First-principles data

formula & space group & theory & result \\
\hline
RbMgScF6 & Imma & r2SCAN + SOC & spin-orbit-induced spin splitting in the valence band 0.00 meV; k-linear spin-splitting coefficient of the valence band 0.00 eV Å; conduction-electron spin splitting 0.00 meV; conduction-band spin-splitting coefficient α 0.00 eV Å \\
Ca₂GaAlO₅ & Cmc2₁, orthorhombic & r2SCAN + SOC & spin-orbit-induced spin splitting in the valence band 2 meV; conduction-electron spin splitting 0.00 meV \\
V₂O₃(SeO₃)₂ & P2₁/c, monoclinic & r2SCAN + SOC & spin-orbit-induced spin splitting in the valence band 0.00 meV; k-linear spin-splitting coefficient of the valence band 0.00 eV Å; conduction-electron spin splitting 0.00 meV; conduction-band spin-splitting coefficient α 0.00 eV Å \\
RbAcPtO3 & C2/m & r2SCAN + SOC & spin-orbit-induced spin splitting in the valence band 0.00 meV; k-linear spin-splitting coefficient of the valence band 0.00 eV Å; conduction-electron spin splitting 0.00 meV; conduction-band spin-splitting coefficient α 0.00 eV Å \\
Na₆HfO₅ & I4mm, tetragonal & r2SCAN + SOC & spin-orbit-induced spin splitting in the valence band 0.00 meV; conduction-electron spin splitting 0.00 meV \\
Rb₂SrZn₂S₄ & C2/m, monoclinic & r2SCAN + SOC & spin-orbit-induced spin splitting in the valence band 0.00 meV; k-linear spin-splitting coefficient of the valence band 0.00 eV Å; conduction-electron spin splitting 0.00 meV; conduction-band spin-splitting coefficient α 0.00 eV Å \\
Rb₃Cd₂F₇ & I4/mmm, tetragonal & r2SCAN + SOC & spin-orbit-induced spin splitting in the valence band 0.00 meV; k-linear spin-splitting coefficient of the valence band 0.00 eV Å; conduction-electron spin splitting 0.00 meV; conduction-band spin-splitting coefficient α 0.00 eV Å \\
K₂HfCl₆ (potassium hexachlorohafnate) & P2₁/c, monoclinic & r2SCAN + SOC & spin-orbit-induced spin splitting in the valence band 0.00 meV; k-linear spin-splitting coefficient of the valence band 0.00 eV Å; conduction-electron spin splitting 0.00 meV; conduction-band spin-splitting coefficient α 0.00 eV Å \\
Na₂In₂Se₃S & C2, monoclinic & r2SCAN + SOC & spin-orbit-induced spin splitting in the valence band 5 meV; k-linear spin-splitting coefficient of the valence band 0.14 eV Å; conduction-electron spin splitting 0.00 meV; conduction-band spin-splitting coefficient α 0.09 eV Å \\
SiC (silicon carbide) & P4₂/mnm, tetragonal & r2SCAN + SOC & spin-orbit-induced spin splitting in the valence band 0.00 meV; k-linear spin-splitting coefficient of the valence band 0.00 eV Å; conduction-electron spin splitting 0.00 meV; conduction-band spin-splitting coefficient α 0.00 eV Å \\
C₂₀H₁₃Cl₂N₃ & P1̄, triclinic & r2SCAN + SOC & spin-orbit-induced spin splitting in the valence band 0.00 meV; k-linear spin-splitting coefficient of the valence band 0.00 eV Å; conduction-electron spin splitting 0.00 meV; conduction-band spin-splitting coefficient α 0.00 eV Å \\
ordered TlI₀.₈Cl₀.₂ & I4, tetragonal & r2SCAN + SOC & spin-orbit-induced spin splitting in the valence band 0.00 meV; k-linear spin-splitting coefficient of the valence band 0.08 eV Å; conduction-electron spin splitting 3 meV; conduction-band spin-splitting coefficient α 0.12 eV Å \\
defect pyrochlore silver antimonate & - & r2SCAN + SOC & spin-orbit-induced spin splitting in the valence band 0.00 meV; k-linear spin-splitting coefficient of the valence band 0.00 eV Å; conduction-electron spin splitting 0.00 meV; conduction-band spin-splitting coefficient α 0.00 eV Å \\
Ba2Zn3As2O2 & I4/mmm & r2SCAN + SOC & spin-orbit-induced spin splitting in the valence band 0.00 meV; k-linear spin-splitting coefficient of the valence band 0.00 eV Å; conduction-electron spin splitting 0.00 meV; conduction-band spin-splitting coefficient α 0.00 eV Å \\
Mg₄ZrN₄ & P1̄, triclinic & r2SCAN + SOC & spin-orbit-induced spin splitting in the valence band 0.00 meV; k-linear spin-splitting coefficient of the valence band 0.00 eV Å; conduction-electron spin splitting 0.00 meV; conduction-band spin-splitting coefficient α 0.00 eV Å \\
CaMgBiI & R3̄m, rhombohedral & r2SCAN + SOC & spin-orbit-induced spin splitting in the valence band 0.00 meV; k-linear spin-splitting coefficient of the valence band 0.00 eV Å; conduction-electron spin splitting 0.00 meV; conduction-band spin-splitting coefficient α 0.00 eV Å \\
KInSiS₄ & Cmcm, orthorhombic & r2SCAN + SOC & spin-orbit-induced spin splitting in the valence band 0.00 meV; k-linear spin-splitting coefficient of the valence band 0.00 eV Å; conduction-electron spin splitting 0.00 meV; conduction-band spin-splitting coefficient α 0.00 eV Å \\
C₁₄H₃₀N₈O₄Pt & P1̄, triclinic & r2SCAN + SOC & spin-orbit-induced spin splitting in the valence band 0.00 meV; k-linear spin-splitting coefficient of the valence band 0.00 eV Å; conduction-electron spin splitting 0.00 meV; conduction-band spin-splitting coefficient α 0.00 eV Å \\
C₇H₇BrN₂S & P1̄, triclinic & r2SCAN + SOC & spin-orbit-induced spin splitting in the valence band 0.00 meV; k-linear spin-splitting coefficient of the valence band 0.00 eV Å; conduction-electron spin splitting 0.00 meV; conduction-band spin-splitting coefficient α 0.00 eV Å \\
KTlIn2I4 & P2/m & r2SCAN + SOC & spin-orbit-induced spin splitting in the valence band 0.00 meV; k-linear spin-splitting coefficient of the valence band 0.00 eV Å; conduction-electron spin splitting 0.00 meV; conduction-band spin-splitting coefficient α 0.00 eV Å \\
La₄N₂Se₂S & C2/m, monoclinic & r2SCAN + SOC & spin-orbit-induced spin splitting in the valence band 0.00 meV; k-linear spin-splitting coefficient of the valence band 0.00 eV Å; conduction-electron spin splitting 0.00 meV; conduction-band spin-splitting coefficient α 0.00 eV Å \\
Y₃ScO₄Br₄ & Amm2, orthorhombic & r2SCAN + SOC & spin-orbit-induced spin splitting in the valence band 0.00 meV; conduction-electron spin splitting 11 meV \\
C₁₄H₁₃N₃OS & P1̄, triclinic & r2SCAN + SOC & spin-orbit-induced spin splitting in the valence band 0.00 meV; k-linear spin-splitting coefficient of the valence band 0.00 eV Å; conduction-electron spin splitting 0.00 meV; conduction-band spin-splitting coefficient α 0.00 eV Å \\
BaCaBiI & R-3m & r2SCAN + SOC & spin-orbit-induced spin splitting in the valence band 0.00 meV; k-linear spin-splitting coefficient of the valence band 0.00 eV Å; conduction-electron spin splitting 0.00 meV; conduction-band spin-splitting coefficient α 0.00 eV Å \\